Computed values

Formula  Space group  Theory  Remark  Formation energy [eV/atom]
Pt5Zn3  Pbam, orthorhombic  LDA  doubtful: it includes the strain energy of another functional's geometry  -0.50
Pt2NiCoAl6  P3m1, trigonal  r²SCAN  -  -0.78
VHfTaO6  P4_2nm, tetragonal  SCAN+rVV10  doubtful: it includes the strain energy of another functional's geometry  -3.30
Cd3PbS2Te2  Pm, monoclinic  LDA  -  -0.36